Simulation summary

[LDA on PBEsol geometries] amorphous V3Si (a-V3Si), melt-and-quench model, FM starting guess for the moments (remark: a learned potential made the glass): density of states at the Fermi energy N(E_F) = 0.91 states/(eV atom), energy above the Pm-3n crystal = 0.267 eV/atom
[rev-vdW-DF2 on r2SCAN+rVV10 geometries] silicon (amorphous, hydrogenated, 10 at.% H, cell formula H12Si108), reaction Si-H + HBr → Si-Br + H2 of one molecule with one Si-H bond, one typical site, bond length 1.5 Å, first shell of attacked Si: H 1.50 Å, Si 2.38 Å, Si 2.39 Å, Si 2.41 Å, first shell of leaving H: 1 Si (remark: the same calculation in r2SCAN+rVV10 missed its lab check on reaction energies; a learned potential made the glass; some cells of the glass have a lower form): E(reacted glass) + E(gas-phase by-product) − E(pristine glass) − E(gas-phase reactant) = -0.19 eV
[LAK on r2SCAN geometries] amorphous InGaO_x (In/Ga = 1/5), O atom (bonded to 2 Ga; 2.94 Å from the defect) at an O vacancy (charge 0; the missing O was bonded to 1 In and 2 Ga; nearest metals Ga at 1.3 Å, Ga at 1.4 Å, In at 2.6 Å, Ga at 3.3 Å and In at 3.7 Å) (remark: such values missed their lab check; a learned potential made the glass): ¹⁷O quadrupole coupling C_Q (eQV_zz/h) = -6.72 MHz
[rev-vdW-DF2] OH-terminated α-cristobalite SiO2(101) with 4.9 single Si-OH groups per nm², band of the bend of OH bonded to La and Si (mixed with the Si-O stretch of OH bonded to La and Si; the 2nd highest in wavenumber of 3 such; one mode per cell) at the reacting site after the step La-O-H* + HfCl4 → La-O-HfCl3* + HCl (earlier: LaCp3 binds at O-H and loses Cp as CpH, then H2O replaces the grafted group's Cp with OH, releasing CpH (twice)), A_cell = 1.6 nm² (remark: such values missed their lab check in r2SCAN+rVV10; the product may have lower forms): harmonic vibrational frequency = 912 cm⁻¹
[HSE06] Si3N4 on the polar faces of GaN, N atom (bonded to 1 H at 1.01 Å and 3 Ga at 1.95 to 1.96 Å; bonded to the added H; 6.2 Å into the GaN from the interface at the N face (000-1) of GaN) at interstitial H (charge +1; 5.2 Å into the GaN from the interface at the N face (000-1) of GaN) in a stack (remark: one small model of the interface): ground-state IAO charge of N = -0.79 e
[RPBE on r2SCAN geometries] Ta2AlC [P6_3/mmc], vacancy-mediated manganese diffusion, replacing aluminum, with an aluminum-site vacancy as its partner (remark: the same calculation in r2SCAN missed its lab check): activation energy of diffusion at a fixed vacancy concentration = 0.92 eV
[HSE06] monoclinic hafnium oxide [P2_1/c], zirconium-for-hafnium substitution paired with a niobium-for-hafnium substitution (Zr_{Hf}–Nb_{Hf}), charge 0, spin 1/2, about C1 symmetry, nucleus: Hf with 7 O at 2.04 to 2.26 Å, 3.29 Å from the atom with the most spin (remark: hardly checked against measurements for such a metal; the isotropic part lacks core polarization): isotropic component of the ¹⁷⁷Hf hyperfine tensor = 7.09 MHz, axial part (A∥ − A_iso)/2 of the ¹⁷⁷Hf hyperfine tensor = 0.29 MHz
[non-spin-polarized r2SCAN+rVV10//rev-vdW-DF2] elementary step CHNH* → CNH* + H* on the Ni2Al3(10-11) surface (remark: the same calculation in rev-vdW-DF2 missed its lab check; these minima needn't be the lowest): forward energy barrier measured from the nearest reactant-side minimum along the reaction path = 2.148 eV, reverse activation barrier from the local minimum immediately after the transition state = 0.807 eV
[HSE06 on r2SCAN geometries] amorphous InZnO_x (In/Zn = 1/1), O atom (bonded to 2 In and 1 Zn; 1.53 Å from the defect) at interstitial H (charge +1; as a hydroxyl; nearest metals In at 2.6 Å, Zn at 2.6 Å, In at 2.6 Å, In at 2.7 Å and In at 3.2 Å) (remark: such values missed their lab check; a learned potential made the glass): ¹⁷O quadrupole coupling C_Q (eQV_zz/h) = 2.99 MHz
[HSE06 ΔSCF on r2SCAN+rVV10 geometries] β-Si3N4(0001) with 6.0 NH2 and 6.0 NH per nm², N atom (in a molecule with no bond to the surface; bonded to C and W; one of 2 alike) of intact adsorbed W(NtBu)2(NMe2)2, coverage 0.67 per nm² (remark: not checked against measurements): core-level N 1s binding-energy shift (relative to N bonded to C and W in gaseous W(NtBu)2(NMe2)2) = -0.72 eV
[r2SCAN ΔSCF] amorphous indium gallium zinc oxide with an atomic ratio of In:Ga:Zn = 1:1:2, Zn atom (neighbours O at 1.90, 1.99, 2.04 and 2.04 Å; nearest metal Ga at 2.62 Å; 2.44 Å from the defect) at interstitial H (charge +1; as a hydroxyl; nearest metals Zn at 2.4 Å, Zn at 2.6 Å, Zn at 2.8 Å, Ga at 2.9 Å and In at 3.0 Å) (remark: not checked against measurements; a learned potential made the glass; includes a lasting rearrangement of the glass; without the cell's charged background, about 0.2 eV higher per unit of positive charge): Zn 2p BE shift vs. mean Zn BE of the defect-free film = 0.37 eV
[PBEsol ΔSCF on r2SCAN+rVV10 geometries] uncovered (0001) face of ruthenium, C atom (bonded to N and 3 C; C-N 1.50 Å, C-C 1.52 to 1.53 Å) of intact adsorbed Mo(NtBu)2(NMe2)2, surface coverage 0.63 nm⁻² (remark: its lab check passed, but had no case like this; partly dissociated, with a bond stretched by over 18%): C 1s core-level binding energy relative to E_F (calibrated against one experimental peak) = 285.69 eV
[r2SCAN ΔSCF on r2SCAN+rVV10 geometries] uncovered (110) face of tungsten, C atom (bonded to 3 H and C; one of 4 alike) of intact adsorbed SiH3(NiPr2), surface coverage 0.88 nm⁻² (remark: not checked against measurements; partly dissociated, with a bond stretched by over 18%; at best metastable, as a reacted form is lower; the hole is probably overscreened in this small cell): C 1s binding energy shift with respect to C bound to 3 H and another C in gaseous SiH3(NiPr2) (adsorbate-free surface's work function added) = -0.41 eV, final-state part of ΔBE(C 1s) vs. C bonded to 3 H and C in SiH3(NiPr2)(g) (work function Φ of the adsorbate-free surface added) = -1.19 eV
[r²SCAN] amorphous InGaO_x (In/Ga = 2/1), Ga atom (bonded to 4 O; to 5 O without the defect; 2.22 Å from the defect) at an O vacancy (charge 0; the missing O was bonded to 2 In and 2 Ga; nearest metals Ga at 1.6 Å, In at 2.1 Å, Ga at 2.2 Å, In at 2.4 Å and Ga at 3.4 Å) (remark: such values missed their lab check; a learned potential made the glass; the structure isn't a minimum in HSE06): ⁷¹Ga quadrupolar coupling constant C_Q = 35.6 MHz, η (EFG) = 0.28
[RPBE] interstitial O at the (11-21)[1-100] symmetric tilt grain boundary in hcp Ti, one O atom per 0.25 nm² of boundary, pulled along its normal at 0 K with the lateral lattice held, 36-site bicrystal 5.1 Å across at its narrowest with boundaries 13 Å apart (remark: not checked against measurements; a lower structure of the boundary may exist; the cell's two boundaries interact; the boundary hardly binds this guest, so it's unlikely to reach this coverage; the boundary with O gave way in part first, so it may depend much on the loading steps; too small to tell from the scatter between runs): change in ideal tensile strength relative to the clean grain boundary = -4.0 %
[B3LYP-D4/C-PCM] first transition state in the aqueous oxidation of the Ge-Si bond of Ge(SiH3)2(OH)-SiH3 (a cluster model of SiGe) by H2O2 with HCl, 3 further explicit waters, etchant at 1 mol/L, its parts already together, multistep oxidation; at this point: Si-O forms and H transfer: Ge–Si(leaving group) distance = 2.401 angstrom, absolute value of the imaginary frequency = 46 cm⁻¹
[PBEsol] P_Ru at the RuAl(110)//Ti(0001) CSL interface, 1 solute per 1.26 nm², 10:18 surface unit cell match, twist angle 5.3°, Ti strain -2.2% and -4.2% (remark: not checked against measurements; an idealized interface, with no sites tried inside the Ti): E_seg at the most stable segregation site, relative to a substitutional site in bulk RuAl (negative if bound) = -0.42 eV
[r²SCAN] cubic scandium oxide [Ia-3], aluminum-for-scandium substitution (Al_{Sc}), charge -1, C1 but nearly S6 symmetry, atom: the defect's Al, with 6 O as neighbours: highest local vibrational mode (LVM) frequency with only this atom allowed to move = 413 cm⁻¹, single-atom vibrational frequency along the axis of intermediate stiffness with all other atoms frozen = 373 cm⁻¹, Einstein wavenumber along the softest principal axis (all other atoms fixed) = 338 cm⁻¹
[ωB97M-V/C-PCM//B3LYP-D4] the aqueous cleavage of the Si-Si bond of SiF2-Si on an edge of a ten-atom cage cut from silicon and capped with H, as on a (100) face (a cluster model of silicon) by NH2O⁻, 3 further explicit waters, etchant at 1 mol/L, associative path (remark: this method missed its lab check; the change with temperature is unreliable): log10 of the pseudo-first-order Eyring rate constant per bond in s⁻¹ at 80 °C and 1 mol/L etchant = 6.6
[rev-vdW-DF2] reaction HfF4(g) → HfF4(s) (remark: this method missed its lab check, putting depositions too far uphill): electronic reaction energy ΔE_r = -1.99 eV, free energy change of the reaction at 200 °C, 1 bar of each gas = -0.91 eV, free energy change of the reaction at 300 °C, 1 bar of each gas = -0.70 eV, free energy change of the reaction at 400 °C, 1 bar of each gas = -0.50 eV
[r2SCAN+rVV10] initially bare 4H-SiC(11-20) after adsorption of 0.9 HF per nm², A = 1.07 nm² per surface cell (remark: from a provisional projection): F-Si ICOHP (avg.), added F attached to 1 Si = -8.75 eV, mean ICOBI per F–Si bond, added F with 1 Si neighbors = 0.67
[transition-state theory on r2SCAN+rVV10] bare Si(111), with adatoms and rest atoms (2×2), etch step CF4(g) → CF3 (on 1 Si) + F (on 1 Si), with the surface's Si-Si parted (CF4 breaking its C-F bond), 1.54 nm² cell (remark: not checked against measurements; a spin crossing wasn't calculated): log10 of the pseudo-first-order rate constant in s⁻¹ per free site, from the gas at 1 Torr and 25 °C = -19.6, log10 of the pseudo-first-order rate constant in s⁻¹ per free site, from the gas at 1 Torr and 250 °C = -9.8, log10 of the pseudo-first-order rate constant in s⁻¹ per free site, from the gas at 1 Torr and 600 °C = -4.3, log10 k (k in s⁻¹) at 25 °C, starting from the adsorbed state = -13.0, log10 k (k in s⁻¹) at 250 °C, starting from the adsorbed state = -2.0
[r2SCAN+rVV10] adsorbate-free InAs(110), band of the Hf-Cl stretch of Cl bonded to Hf (the higher in wavenumber of 2 such; one mode per cell) at the reacting site after the step HfCl4 → HfCl3* + Cl*, A_cell = 1.6 nm² (remark: noisy force constants; the product may have lower forms): Cartesian force constant of the bonded pair projected onto the bond axis = 17.5 eV/Å²
[LC-ωPBE-D3(BJ)/SMD//B3LYP-D4] Ti–N bond scission by H3PO4(aq) in the Ti(OH)3-NH2 cluster model of an oxidized Ti nitride surface, 3 extra explicit H2O, [etchant] = 1 M, incoming ligand coordinates to the metal first (remark: this method missed its lab check; the change with temperature is unreliable; the metal has fewer neighbors than in many solids, so may react far more easily than its film; the metal may hold too few waters; ωB97M-V's barriers on metals are below measured ones): log10 of the pseudo-first-order Eyring rate constant per bond in s⁻¹ at 80 °C and 1 mol/L etchant = 6.0, log10 of the pseudo-first-order Eyring rate constant per bond in s⁻¹ at 160 °C and 1 mol/L etchant = 7.4